{"formula": "Ni2AuPb", "sg": "No. 225", "xc": "r²SCAN", "formation energy [eV per atom]": 0.15}